Computed values

F-covered Si(100)-p(2×1) with all dimers doubly occupied (one F per dimer Si), surface Si atom (bonded to F and 3 Si; 1.5 Å below the surface's top heavy atom; one of 8 alike) / r²SCAN+rVV10 / bond length Si-F: 1.60 Å / shortest bond length Si-Si: 2.35 Å / longest bond length Si-Si: 2.42 Å